Computed values

Within optB86b-vdW on r²SCAN geometries, Pt impurity in ScAl (Pm-3m, #221) (rich limits from the elemental reference phases or the onset of spontaneous vacancy formation, neglecting secondary compound phases) (remark: the same calculation in r2SCAN missed its lab check; may not be converged with the cell's size; this route is in doubt) is found to have an equilibrium activation energy of diffusion by Sc vacancies, from its most stable site (Sc-rich) of 3.62 eV and an equilibrium activation energy of diffusion by Sc vacancies, from its most stable site (Al-rich) of 1.09 eV.